First-principles data

DFT (PBE) predicts that a 2D form of Hf2Ta2S4TeSe3 has an energy of mixing from HfTaS2Se2 and HfTaS2Te2 as such sheets of 1.196 meV/atom.